Computed values

Calculations on the etch step (*N)2SiF2 + HCl(g) + H2O(g) → (*N)SiClF2 + *NH + H2O(g) (HCl breaking the Si-N back bond, with H2O as the proton's relay; once the site has reacted with 1 HF; the site also has a dative bond to *NH2) on β-Si3N4(0001) with 6.0 NH2 and 6.0 NH per nm² (1.50 nm² cell) with r²SCAN+rVV10 yield a length of the new silicon–chlorine bond in the reaction product of 2.43 Å and a length of the new nitrogen–hydrogen bond in the reaction product of 1.02 Å.